First-principles data

* Zr2NbIn (space group P4/mmm), (110) surface, 9.9 Å film: rMS-RPBEl electronic density of states near the Fermi level (within about 0.2 eV) 1.298 states/eV per atom
* HgSnS (space group P21/m), (010) surface, 11.9 Å film: DFT-r2SCAN theoretical direct gap E$_g$,dir 0.530 eV
* MgAgF$_4$ (space group #14), (001) facet, 5.4-Å-thick slab: r²SCAN+SOC (remark: doubtful: it includes the strain energy of another functional's geometry) γ$_{surf}$ 0.6 J/m^2
* Y$_4$ZrN$_5$ (space group #87), neutral missing Y atom ($\mathrm{v_{Y}}$), 30-atom host supercell, chemical potentials taken from the elemental phases: DFT-HSE06 (remark: doubtful: it includes the strain energy of another functional's geometry) defect formation energy 4.6 eV
* Mn$_3$Ga$_4$ (space group #166), (10$\bar{1}$1) facet, 10.6-Å-thick slab: r²SCAN+rVV10 theoretical VBM–CBM gap 0.0 eV
* mullite-type Bi$_2$Al$_4$O$_9$, P incorporated on the O sublattice ($\mathrm{P_{O}}$) (site 2 of 4), 1 out of 18: optB88-vdW (remark: doubtful: the k-mesh, or the interpolation on it, may be too coarse) total spin moment per cell 0.500 Bohr magnetons, largest on-site spin moment 0.140 Bohr magnetons
* hcp Y (space group P63/mmc), Zr substituting for Y, 1 in 36: DFT-r2SCAN substitution energy 0.4 eV
* Ti$_3$PtSe$_6$ (space group #148), neutral missing Ti atom ($\mathrm{v_{Ti}}$) (site 2 of 2), 30 atoms per supercell: rev-vdW-DF2 electronic density of states near the Fermi level (within about 0.4 eV) 0.547 states/eV per atom
* Fe$_2$Ni$_5$ (space group #166): DFT-r2SCAN electronic density of states near the Fermi level (within about 0.4 eV) 0.968 states/eV per atom, electron spin polarization in an energy window around E$_F$ -71.02 %, largest on-site spin moment 2.874 Bohr magnetons
* CaGa$_4$O$_7$ (space group #15), C incorporated on the O sublattice ($\mathrm{C_{O}}$) (site 1 of 4), 1 out of 14: r²SCAN+D3(BJ)-ATM theoretical largest eigenvalue gap in the neighborhood of the Fermi level 1.484 eV, theoretical occupied-unoccupied gap 1.484 eV
* NiO2 (space group R-3m), sheet, 2 layers: TASK ionization potential (IP) 8.5 eV
* La$_5$Ga$_2$ (space group #72): HSE03 theoretical VBM–CBM gap 0.0 eV
* Ge$_3$S$_2$I$_2$ (space group #12), freestanding sheet, 1 layer thick: HISS+SOC conduction band minimum below the vacuum level 4.0 eV
* TiNbMoZn (space group #99), (110) facet, 6.9-Å-thick slab: DFT (LDA) electronic density of states near the Fermi level (within about 0.2 eV) 0.982 states/eV per atom
* HfNb6Mo2 (space group C2/m), (001) surface, 9.3 Å film: HISS theoretical VBM–CBM gap 0.0 eV
* ordered HfTe$_{1.25}$S$_{0.75}$ (space group #8): HISS theoretical VBM–CBM gap 0.2 eV
* Ni$_2$AuIn$_4$ (space group #166): DFT-PBEsol atomic volume 19 Å3/atom
* Al2S3 (space group Cmc21): DFT (LDA) orientationally averaged effective hole mass (harmonic average) 0.865 m₀
* MoCo$_3$Si$_4$ (space group #146): DFT-PBEsol electronic density of states near the Fermi level (within about 0.4 eV) 0.753 states/eV per atom
* RaCa$_2$Sb$_2$ (space group #164), (11$\bar{2}$0) facet, 10.3-Å-thick slab: DFT-HSE06 conduction band minimum below the vacuum level 2.4 eV
* hcp Ru (space group P63/mmc), Sb substituting for Ru, 1 in 36: BEEF-vdW (remark: doubtful: it includes the strain energy of another functional's geometry) substitution energy 0.8 eV
* La2Lu2Co2Sn5 (space group Cm): HSEsol electronic density of states near the Fermi level (within about 0.4 eV) 0.438 states/eV per atom, energy of mixing ΔE$_{mix}$ (reference states: Lu$_4$Co$_2$Sn$_5$ and La$_4$Co$_2$Sn$_5$, both in space group C2/m) 23.65 meV/atom
* La$_2$Ag$_4$ZnGa$_3$ (space group #115), neutral Zn on the Ag site ($\mathrm{Zn_{Ag}}$) (site 2 of 3), 30-atom host supercell, chemical potentials taken from the elemental phases: BEEF-vdW (remark: doubtful: it includes the strain energy of another functional's geometry) defect formation energy -0.4 eV
* Hf$_4$GePN$_2$ (space group #187), (11$\bar{2}$0) facet, 6.6-Å-thick slab: v2-sregTM electron work function 3.8 eV
* LaZn$_2$As$_2$, film with its surfaces parallel to the (10$\bar{1}$1) planes, slab thickness of about 10 Å, indexed in the ordered cell, Zn atoms nearest the surface replaced with Li: DFT-PBEsol electronic density of states near the Fermi level (within about 0.2 eV) 0.210 states/eV per atom
* VNbMo$_2$O$_{10}$ (space group #99), neutral missing Mo atom ($\mathrm{Va_{Mo}}$), 28 atoms per supercell: DFT-PBEsol electronic density of states near the Fermi level (within about 0.4 eV) 0.236 states/eV per atom, electron spin polarization in an energy window around E$_F$ -50.82 %, total spin moment per cell 2 Bohr magnetons, largest on-site spin moment 0.260 Bohr magnetons
* BaZrP$_2$ (space group #166), (11$\bar{2}$0) facet, 3.9-Å-thick slab: DFT-PBEsol conduction band minimum below the vacuum level 2.9 eV
* CaAu6Si2 (space group P4/mmm): DFT-r2SCAN electronic density of states near the Fermi level (within about 0.4 eV) 0.283 states/eV per atom
* Ba2SrSn2Sb4 (space group C2/m), (010) surface, 8.0 Å film: r²SCAN+rVV10 γ$_{surf}$ 0.6 J/m^2
* Cd3STe2 (space group P1), Sb substituting for Te (site 2 of 4), 1 in 8: optB88-vdW (remark: doubtful: it includes the strain energy of another functional's geometry) substitution energy 1.4 eV
* AuGeP$_2$ (space group #122), (110) facet, 7.8-Å-thick slab: DFT-PBEsol theoretical VBM–CBM gap 0.2 eV
* SnGeSeTe (space group #160): HSE06@PBE theoretical VBM–CBM gap 0.6 eV